Computed values

According to DFT-r2SCAN, an O atom (bonded to 2 In and 1 Ga; 3.13 Å from the defect) at an O vacancy holding two H (charge +2; as one H on metal and a hydroxyl; the missing O was bonded to 2 In and 2 Zn; nearest metals In at 1.9 Å, In at 2.1 Å, Zn at 2.4 Å, Zn at 3.1 Å and Ga at 3.6 Å) in underdense amorphous InGaZnO₄ of density 5.53 g/cm³ (remark: not checked against measurements; a learned potential made the glass; without the cell's charged background, about 0.2 eV higher per unit of positive charge; with the core hole its sign may differ) has an initial-state ΔBE(O 1s) vs. the O mean in the defect-free film of -0.27 eV and a ΔEB(O 1s, initial state) with respect to the same site in the defect-free cell of 0.16 eV.

At the rev-vdW-DF2 level, N(CH₃)₂/Ti₅Si₃(0001) with mixed Si/Ti termination (remark: the program warned about an electronic state) shows a closest C(ads)–Ti(surf) contact of 2.45 Å, a closest H(ads)–Ti(surf) contact of 2.05 Å, a closest N(ads)–Ti(surf) contact of 2.18 Å, a longest carbon-hydrogen bond length in the adsorbate of 1.13 Å and a length of the C–N bond in the adsorbed state of 1.49 Å.

According to optB88-vdW//r2SCAN+rVV10, the reaction Si(nPr)Cl3 → SiC3H7* + Cl* + Cl* + Cl* (Si(nPr)Cl3 = trichloro(propyl)silane) on bare Ru(0001) (1.01 nm² cell) (remark: not checked against measurements) has an annealed-surface reaction energy, separated reactants to adsorbed products of -3.92 eV.

According to r2SCAN+rVV10//rev-vdW-DF2, the reaction IrF₆* + H* → IrF₅* + HF* on the Ir(111) surface (remark: this method puts whole depositions too far uphill) has an energy change of the surface reaction, each species adsorbed on its own of -0.58 eV.

According to CCSD(T)//ωB97X-D3(BJ), gaseous ClOF (name: fluorooxochlorine) (remark: not checked against measurements) has a vertical IP of 10.85 eV, an adiabatic ionisation potential (AIP) of 10.74 eV, a vertical EA of 0.37 eV, an electron affinity E(optimized neutral) − E(optimized anion) of 2.96 eV and an anion vertical detachment energy of 4.60 eV.

According to DFT-r2SCAN, tetragonal (P42/nmc) ZrO2 with Y on 6.25% of the cation sites and compensating vacancies on 1.56% of the O sites (clamped to the polar phase's (111) plane at +2% biaxial strain, in its own lowest orientation, one quasi-random Zr30Y2O63 cell) (remark: not checked against measurements; the tetragonal cell is distorted, and is tetragonal only on average) has a calculated band-gap energy (counting any defect levels) of 4.52 eV.

According to rev-vdW-DF2, CH3C(CH)N adsorbed on Co/Si-terminated CoSi(100) (remark: this method missed its lab check) has a ΔEf (vs. CH₄(g), NH₃(g), H₂(g)) of 2.87 eV.

At the rev-vdW-DF2 level, the reaction Al(CH3)2Cl2* → Al(CH3)2Cl* + Cl* on Al/Co-terminated CoAl(110) shows an Al-Cl bond length in the transition state (breaking bond) of 3.65 Å, an imaginary frequency of the transition state (magnitude, rigid slab) of 40 cm^-1, a Bader charge on the adsorbate in the transition state (net) of -0.75 e and a ZPE correction to the forward barrier of -0.01 eV.

According to HSE06+rVV10 on r2SCAN+rVV10 geometries, lone manganese atom on a free-standing one-layer 1T-HfSe₂ membrane with one missing Se atom in the top face (remark: not checked against measurements) has an activation energy for passing through the sheet from above, starting from the landing site of 1.68 eV and a permeation barrier through the sheet from the lower side, relative to the adsorption site where the atom lands of 1.26 eV.

According to DFT-HSE06, an indium substitutional on aluminum (In_Al) in alpha-alumina (space group No. 167) (charge -1, spin 1/2, about C3 symmetry, nucleus: O with 3 Al at 1.80 to 1.90 Å and 1 In at 2.10 Å, 2.1 Å from the atom with the most spin, mean of 3 alike) (remark: this charge is never the stable one) has an isotropic hyperfine interaction with the oxygen-17 nucleus of -149 MHz, an electron–nuclear dipolar coupling constant T for ¹⁷O (A∥ = A_iso + 2T) of -16.0 MHz, an atomic spin population (Voronoi partitioning) of 0.109 electrons, a s-projected spin magnetization within the atom's PAW sphere of 0.016 electrons and a net p-electron spin within the atom's projector augmented-wave sphere of 0.073 electrons.

According to RPBE//r2SCAN+rVV10, the reaction GaCH3(g) → GaCH3* (adsorption of a growth species) on In-adatom-stabilized clean InN(0001)-(2×2) surface (periodic surface cell, 1.30 nm²) (remark: not checked against measurements; its electronic state is in doubt) has an adsorption energy E_ads (negative if bound) of -1.64 eV.

At the B3LYP-D4/C-PCM with no outer waters level, aqueous [TeCl5]⁻ (distorted square pyramidal, singlet) shows a highest vibrational wavenumber in the harmonic approximation of 324 cm^-1.

At the scalar-relativistic r2SCAN level, an isolated pair of neutral Mg and Mn atoms (lowest electronic state found, spin-unrestricted) (remark: spin-contaminated, so the true ground state's may differ) shows a net unpaired electron count at an internuclear distance of 2.2 Å of 5 and a net unpaired electron count at an internuclear distance of 2.4 Å of 5.

At the PBE0-D3(BJ) level, gaseous CoCp(CO)(NCMe) (NCMe: acetonitrile) (remark: a ground state's spin is unsure) shows a molecular dipole of 5.37 D, an E(HOMO) of -4.78 eV, a calculated HOMO/LUMO gap, ΔEH-L of 4.23 eV, a zero-point vibrational energy of 369.0 kJ/mol, a S⦵(298 K) of 455 J/(mol K) and a harmonic wavenumber of the strongest infrared band of 2069 cm^-1.

At the r2SCAN+rVV10//rev-vdW-DF2 level, the reaction 3 CoSi2(s) + [CoCl2]2(g) → 5 CoSi(s) + SiCl4(g) (remark: this method missed its lab check, putting depositions too far uphill) shows a ΔEel for the reaction of -4.84 eV, a reaction free energy ΔG(T = 200 °C, pi = 1 bar for each gas) of -4.35 eV, a reaction free energy ΔG(T = 300 °C, pi = 1 bar for each gas) of -4.26 eV and a reaction free energy ΔG(T = 400 °C, pi = 1 bar for each gas) of -4.16 eV.

At the DFT-r2SCAN level, a Ga atom (bonded to 4 O; 3.03 Å from the defect) at interstitial H (charge +1; as a hydroxyl; nearest metals In at 2.6 Å, Ga at 2.6 Å, In at 2.7 Å, Ga at 2.7 Å and Ga at 3.0 Å) in amorphous 2:2:1 indium-gallium-zinc oxide (remark: such values missed their lab check; a learned potential made the glass) shows a ⁷¹Ga quadrupole coupling C_Q (eQV_zz/h) of -9.6 MHz and an electric-field-gradient (EFG) asymmetry η of 0.18.

According to DFT-r2SCAN, tetragonal (P42/nmc) HfO2 with Dy on 12.5% of the cation sites and compensating vacancies on 3.12% of the O sites (stress-free, one quasi-random Hf28Dy4O62 cell) (remark: not checked against measurements; the tetragonal cell is distorted, and is tetragonal only on average) has a shortest lattice parameter of the pseudocubic cell of 5.120 Å, an intermediate pseudocubic lattice parameter of 5.125 Å and a longest edge of the pseudocubic cell of 5.145 Å.

According to r2SCAN (VASP), one S atom replacing one C atom at the (5,3)-type triple Shockley SF on (0001) in silicon carbide (SiC) (space group No. 186) (4H polytype, Zhdanov symbol read towards the Si-terminated face, charge state q = 0) (remark: the charge may not stay on the guest) has a relaxation volume far from the fault of 11.2 Å³.

At the transition-state theory on r2SCAN+rVV10 level, H2 adsorbed on a full inhibitor layer of pyrrole (bound by pyrrole → C4H4N* + ½ H2; 4.0 per nm²) on bare Cu(111) (1.48 nm² cell) (remark: this method missed its lab check on layers' densities and losses) shows a base-10 logarithm of the Arrhenius A factor for non-dissociative desorption in s⁻¹ at 250 °C of 12.0, a log10 of the rate coefficient for molecular desorption in s⁻¹ at 150 °C of 12.3, a log10 of the rate coefficient for molecular desorption in s⁻¹ at 250 °C of 12.3, a log10 of the rate coefficient for molecular desorption in s⁻¹ at 350 °C of 12.2 and a log10 of the rate coefficient for molecular desorption in s⁻¹ at 450 °C of 12.2.

According to DD-PBE0 on HSE06 geometries, a vacancy–vacancy defect pair (V_Mg–V_Mg) in B1 magnesium oxide (charge -2, spin 1, about D2h symmetry, nucleus: Mg with 6 O at 2.01 to 2.16 Å, 2.04 Å from the atom with the most spin, mean of 4 alike) has a magnesium-25 quadrupole coupling constant eQV_zz/h of -2.77 MHz and an atomic spin population (Voronoi partitioning) of 0.002 electrons.

According to DFT-HSE06, an O vacancy near the monoclinic-HfO₂(001)/amorphous-SiO₂ interface (2.2 Å into the amorphous SiO2 from interface 1, total charge 0, reaction: among the atoms of Si-Si + a free H atom, a step that breaks Si-Si and Si-O and forms Si-H) (remark: one path at one site in one model; a more direct path may be much lower; not checked against measurements) has an energy barrier from the initial state to the transition state of 0.09 eV and an Ea,rev of 1.29 eV.

At the LAK on r2SCAN geometries level, an O atom (bonded to 3 In and 1 Zn at 2.05 to 2.39 Å) in amorphous In-Zn mixed oxide with a molar In-to-Zn ratio of 1:1 (melt-quench model no. 4, without defects) (remark: such values missed their lab check; a learned potential made the glass) shows a ¹⁷O quadrupole coupling constant (C_Q) of 2.33 MHz.

According to r2SCAN+rVV10, the reaction Al* + 3 F* + 3 CH4(g) → Al vacancy + Al(CH3)3(g) + 3 HF(g) at a top Al atom (originally bonded to 5 F) on α-AlF3(11-20) (1.39 nm² cell) (remark: this method missed its lab check on which materials etch) has an overall energy of reaction per atom etched of 10.25 eV.

According to RPBE//rev-vdW-DF2, Al(acac) adsorbed on Al/Rh-terminated RhAl(110) (acac: acetylacetonate) (remark: the same calculation in rev-vdW-DF2 missed its lab check) has a formation energy (reference phases: Al(s), CH₄(g), H₂O(g), H₂(g)) of 3.57 eV.